Q: What does r²SCAN+rVV10 give for a surface Si atom (bonded to 4 Ni and Si, and to F of the adsorbate; 0.1 Å above the adsorbate-free surface's top heavy atom) beside reacted CF3 (split into CF2 (on Si) and F (on Si)) on bare NiSi(010), in the setting Pnma, whose b is the shortest axis (coverage 0.89 per nm²) (remark: the thin slab distorts; the surface is metastable, as it has a lower form; other products may be lower)?
A: The min. Si-Ni bond distance is 2.27 Å, the maximum Si–Ni bond length is 2.36 Å, the d(Si–Si) is 2.59 Å and the length of the Si-F bond to the adsorbed species is 1.61 Å.